Compound  Symmetry  System  Functional  Result
Rb2V3O8  P4bm  (100) surface, ending in O over Rb, from the bulk band edges  r2SCAN+U  CBM depth below vacuum 3.4 eV
GeO6SrTe  No. 149  nitrogen-for-oxygen substitution (N_O), in the growth that favours it most  r2SCAN with HSE06 band edges  ΔE_f(q = +3) with the Fermi energy at the VBM 0.83 eV; ΔE_f(q = +2) with the Fermi energy at the VBM 1.32 eV; ΔE_f(q = 0) with the Fermi energy at the VBM 4.06 eV; ΔE_f(q = -1) with the Fermi energy at the VBM 7.20 eV
AsNiSe (110) surface  No. 198  outermost layer a half layer of Se, subsurface Ni2AsSe  r2SCAN  outward relaxation of surface Se atoms relative to the slab center 0.04 Å
SbScY (101) surface  No. 129  outermost layer Y, subsurface Y and, on the other side, outermost layer Sc, subsurface Sb  r2SCAN  average surface energy 1.29 J/m²; mean tensile surface stress τ (in-plane average) 0.7 N/m